[r2SCAN+rVV10] h-BN in P63/mmc, Zr on B's site: zirconium Bader net charge at a total defect charge of +1 = 2.30 e, zirconium Bader net charge at a total defect charge of 0 = 2.04 e, zirconium Bader net charge at a total defect charge of -1 = 1.88 e